zirconium diphosphide (C2/m); DFT-r2SCAN; mass density 4.72 g cm⁻³; decomposition energy (negative if stable) 140 meV atom⁻¹; cohesive energy of the solid 5.10 eV atom⁻¹; total DOS at the Fermi energy 0.19 per eV per atom; vs measured: ZrP2 (phase not stated): density = 5.1 g/cm³ (orthorhombic)
NbMnSi (P-62m); DFT-r2SCAN; mass density 6.78 g cm⁻³; decomposition energy (negative if stable) 11 meV atom⁻¹; cohesive energy of the solid 5.38 eV atom⁻¹; total DOS at the Fermi energy 0.56 per eV per atom
CuMgO2 (Cmme); r²SCAN+U+rVV10; magnetization M 0.00 μB per atom
Hg4Hf5N4 (P-6m2); DFT-r2SCAN; mass density 13.81 g cm⁻³; decomposition energy (negative if stable) 45 meV atom⁻¹; cohesive energy of the solid 5.23 eV atom⁻¹; total DOS at the Fermi energy 0.29 per eV per atom
dilithium oxide (Pnma); DFT-r2SCAN; mass density 2.19 g cm⁻³; decomposition energy (negative if stable) 89 meV atom⁻¹; cohesive energy of the solid 3.89 eV atom⁻¹; vs measured: Li2O (Fm-3m): density = 2.01 g/cm³ (288 to 293 K), cohesive energy = 4.16 eV per atom
La2Ru (I4/mmm), (001) facet; r²SCAN+rVV10; workfunction 3.19 eV
MgS2O3 (Pnma); DFT-r2SCAN; bulk modulus 52 GPa
Ca2Mo3O8 (P-1); r²SCAN+U (remark: the magnetic order is undecided); magnetization M 0.15 μB per atom